First-principles data

Crystal; System; Functional; Remark; Result
low-cristobalite SiO2 (101) facet terminated by single silanols at 4.9/nm²; "C atom (in C9H24N3Zr; bonded to 3 H and C; one of 3 alike) of the adsorbed product of the step O-H* + Zr(NEtMe)4 → O-Zr(NEtMe)3* + HNEtMe, adsorbate coverage of 0.61 per nm²"; HSE06 ΔSCF on r2SCAN+rVV10 geometries; "not checked against measurements; the product may have lower forms"; core-level C 1s binding-energy shift (relative to C bonded to 3 H and C in gaseous Zr(NEtMe)4) -0.03 eV
bare Mo(110); "reaction Si(OH)(OtBu)3 → C12H27O4Si* + H* (by O-H scission; Si(OH)(OtBu)3 = tris(tert-butoxy)(hydroxy)silane), 1.12 nm² cell"; r2SCAN+rVV10; crowded by its periodic images; "O–H separation at the saddle point for the bond that breaks 1.16 Å; lower bound on ν_imag of the transition state 1053 cm^-1"
H3PO4-assisted Si-N hydrolysis step in aqueous etching of SiCN (modeled by the Si(NH2)3-NHSi(CH3)3 cluster); with 3 extra explicit water molecules and 1 M etchant, via an associative route; ωB97M-V/SMD//B3LYP-D4; "this method missed its lab check; the vibrations don't confirm a saddle; probably overstates the barrier, as another protonated group would leave first; ωB97M-V's Si-N barriers are far below those from measured etch rates"; "gas-phase ΔE_el part of the activation Gibbs energy at 25 °C 76.3 kJ/mol; implicit solvation contribution to the free energy barrier at 25 °C 18.8 kJ/mol; ΔZPVE term in ΔG‡ (25 °C) -8.0 kJ/mol; thermal enthalpy part of the Gibbs energy barrier at 25 °C -0.2 kJ/mol; activation entropy term −TΔS‡ at 25 °C -1.1 kJ/mol"
cyclo[CH(SiH3)CHCHCHCH] adsorbed on Si-terminated IrSi(011) (axes b < a < c); -; detailed balance with unit sticking on optB88-vdW//rev-vdW-DF2; "the same calculation in rev-vdW-DF2 missed its lab check on binding energies; some starts fell apart, so it may be short-lived"; "log10 of the desorption rate constant in s⁻¹ at 200 °C 2.7; log10 of the desorption rate constant in s⁻¹ at 300 °C 5.5; log10 of the desorption rate constant in s⁻¹ at 400 °C 7.4"
AlMe2Cl adsorbed on hydroxylated monoclinic HfO2(-111), with 2.3 terminal OH, 2.3 bridging OH and 2.3 H2O per nm²; coverage 0.76 per nm², intact; r2SCAN+rVV10; a bond of the surface opens; "shortest Cl_ads–Hf_surf bond distance 2.77 Å; shortest Al_ads–O_surf bond distance 1.84 Å; largest change in Al–Cl bond distance upon adsorption 0.172 Å; largest change in Al–C bond distance upon adsorption 0.027 Å"
InGaZnO4 in a low-density amorphous state at 5.53 g/cm³; "In atom (bonded to 4 O; 2.79 Å from the defect) at an O vacancy (charge +2; the missing O was bonded to 2 In, 1 Ga and 1 Zn; nearest metals Ga at 2.0 Å, Zn at 2.0 Å, In at 2.2 Å, In at 2.7 Å and In at 2.8 Å)"; HSE06 on r2SCAN geometries; "such values missed their lab check, which had only other elements; a learned potential made the glass"; ¹¹⁵In quadrupolar coupling constant C_Q 258 MHz
AlH(N(CH3)3)* → Al(N(CH3)3)* + H* on Co(0001); -; RPBE//rev-vdW-DF2; -; energy barrier for the surface reaction from the adsorbed initial state 0.03 eV
CHCHCHC* + O* → CCHCHC* + OH* step on the (211) surface of Rh; -; harmonic transition-state theory on rev-vdW-DF2; this method missed its lab check on barriers; "common logarithm of the rate constant of the forward reaction in s⁻¹ per site, at 200 °C and unit coverages 2.4; common logarithm of the rate constant of the forward reaction in s⁻¹ per site, at 300 °C and unit coverages 4.2; common logarithm of the rate constant of the forward reaction in s⁻¹ per site, at 400 °C and unit coverages 5.6; log10(k_rev/s⁻¹) at 300 °C, per site at unit coverages 2.1"
O-covered Ir(111) (0.25 ML, fcc sites, 2×2); F atom (bonded to B, and to Ir of the surface) of intact adsorbed BF3, adsorbate coverage of 0.98 per nm²; r2SCAN+rVV10; a bond of the surface opens; "bond distance R(F–B) 1.52 Å; bond length between adsorbate F and surface Ir 2.13 Å; z coordinate relative to the highest non-hydrogen atom of the slab without adsorbate 0.9 Å"
a single Bi adatom on Cu(111); -; r2SCAN+rVV10; -; "minimum adatom–Cu distance at the TS of the lowest-barrier hop 2.55 Å; height above the topmost atom of the clean surface at the saddle point of the lowest-barrier hop 2.10 Å; Bader charge at the saddle point for the most favorable hop 0.14 e; absolute Hirshfeld spin moment of the adatom at the saddle point of the easiest hop 0.00 Bohr magnetons"
isolated F⁰–Zr⁰ atom pair; different orbitals for different spins, lowest state found; scalar-relativistic r2SCAN; -; "net number of unpaired electrons at 0.15 Å 1; net number of unpaired electrons at 0.2 Å 1; net number of unpaired electrons at 0.25 Å 1; net number of unpaired electrons at 0.3 Å 1; net number of unpaired electrons at 0.35 Å 1; net number of unpaired electrons at 0.4 Å 1"
the second transition state in the aqueous cleavage of the B-O bond of B(OH)2-OSi(OH)3 (a cluster model of borosilicate glass) by NH2OH (by its O); "3 further explicit waters, etchant at 1 mol/L, associative path; at this point: H transfer"; B3LYP-D4/C-PCM; -; "length of the B–O bond to the leaving group 1.567 Å; imaginary-mode frequency ν_i (magnitude) 315 cm^-1"